{"formula": "VPb2O4", "sg": "I4/mmm, no. 139", "xc": "DFT-LDA", "remark": "doubtful: it includes the strain energy of another functional's geometry", "ΔH_f [eV/atom]": -1.89}
{"formula": "SnLaMg", "sg": "P4/nmm, no. 129", "xc": "r2SCAN-L", "remark": "doubtful: it includes the strain energy of another functional's geometry", "ΔH_f [eV/atom]": -0.63}
{"formula": "GaKC2O6", "sg": "R-3, no. 148", "xc": "SevenNet-0 (machine-learned potential)", "ΔH_f [eV/atom]": -1.68}
{"formula": "AlNaCs2Br6", "sg": "Fm-3m, no. 225", "xc": "r2SCAN+D3(BJ)", "ΔH_f [eV/atom]": -1.91}
{"formula": "RhKCs2H6", "sg": "Fm-3m, no. 225", "xc": "MACE-MPA-0 (machine-learned potential)", "ΔH_f [eV/atom]": -0.34}
{"formula": "ScGaCO", "sg": "P63mc", "xc": "GGA-PBEsol", "ΔH_f [eV/atom]": -1.43}
{"formula": "TlWOBr4", "sg": "C2/m, no. 12", "xc": "HSE", "remark": "doubtful: it includes the strain energy of another functional's geometry", "ΔH_f [eV/atom]": -0.96}
{"formula": "ZnSrBaAs2", "sg": "Cmc2_1, no. 36", "xc": "r²SCAN", "ΔH_f [eV/atom]": -1.17}
{"formula": "Fe7Co", "sg": "Fm-3m, no. 225", "xc": "HSE", "remark": "doubtful", "ΔH_f [eV/atom]": 0.04}
{"formula": "Al3NiY3Ge2", "sg": "P-62m, no. 189", "xc": "GAM", "ΔH_f [eV/atom]": -0.53}
{"formula": "NiYSi", "sg": "P-6m2, no. 187", "xc": "AM05", "ΔH_f [eV/atom]": -0.82}
{"formula": "RuTa2", "sg": "I4/mmm, no. 139", "xc": "GGA-PBEsol", "ΔH_f [eV/atom]": -0.27}
{"formula": "K2Cs2OI2", "sg": "I4/mmm, no. 139", "xc": "DFT-LDA", "remark": "doubtful: it includes the strain energy of another functional's geometry", "ΔH_f [eV/atom]": -1.62}
{"formula": "In7P3As3Sb", "sg": "R3m", "xc": "GGA-PBEsol", "ΔH_f [eV/atom]": -0.16}
{"formula": "Cu3BiTe4", "sg": "I4/mmm", "xc": "mBEEF", "remark": "doubtful: it includes the strain energy of another functional's geometry", "ΔH_f [eV/atom]": 0.09}
{"formula": "Cu5V", "sg": "Cmmm, no. 65", "xc": "HSE", "remark": "not the ground state; doubtful: the cell isn't fully relaxed", "ΔH_f [eV/atom]": 0.05}